Computed values

1. OH-terminated amorphous SiO2 (4.1 OH nm⁻²), reaction Mo(cht)(CO)3 → Mo(cht)(CO)2* + CO (Mo(cht)(CO)3 = tricarbonyl(cycloheptatriene)molybdenum), 1.45 nm² periodic slab model: r²SCAN+rVV10 (remark: this method missed its lab check on barriers; one patch of a glass that a learned potential made; the slab has a lower form) activation barrier (from the adsorbed state) 1.83 eV, transition-state energy (relative to the separated reactants) 0.68 eV